IGZO (P2/m, No. 10), V_Zn–Sn_In center, Ga and Zn ordered in rows, charge 0, spin 1/2, on the In site with 6 O at a mean 2.19 Å, about C1 symmetry, nucleus: Zn with 4 O at 1.97 to 1.99 Å, 1.99 Å from the atom with the most spin by DD-PBE0 on HSE06 geometries (remark: this charge is never the stable one) => ⁶⁷Zn electric quadrupole coupling e²qQ/h 10.8 MHz, net unpaired spin inside the atomic Voronoi polyhedron 0.001 electrons
gas-phase ion-pair formation e⁻ + HfCp(OMe)3 → Hf(OMe)3⁺ + Cp⁻ + e⁻ by PBE0-D3(BJ)//ωB97X-D3(BJ) (remark: not checked against measurements) => thermochemical onset at 0 K 8.29 eV